Computed values

| Formula | Space group | Case | Theory | Result |
|---|---|---|---|---|
| WFe₂Be | Fm-3m, No. 225 | - | r²SCAN | calculated density 10.79 g/cm³; ΔE vs. competing phases 225 meV/atom; atomization energy per atom 5.17 eV/atom; DOS at the Fermi level 0.34 per eV per atom |
| Ni₅SiB₂(213) | I4/mcm, No. 140 | spin-restricted | r²SCAN | surface energy 2.10 J/m2 |
| Ga₂SnTe(01-15) | R3m, No. 160 | - | r2SCAN+rVV10 | surface energy 0.54 J/m2 |
| GaSi₅ | R-3m, No. 166 | - | r²SCAN | enthalpy of formation 0.02 eV/atom |
| Na₂HgGe | Cmcm, No. 63 | - | r2SCAN+rVV10 | total magnetic moment per atom 0.00 μB per atom |
| SrCaTiO4 | P4/nmm | compare: mixture | PBEsol against the same mixture relaxed again | PBEsol energy relative to the mixture of competing phases 42 meV/atom |
| NiCuSi₂ | P-3m1, No. 164 | - | r²SCAN | enthalpy of formation -0.09 eV/atom |
| CdTh₅Se₄ | R-3m, No. 166 | - | r2SCAN+rVV10 | bulk modulus K 96 GPa |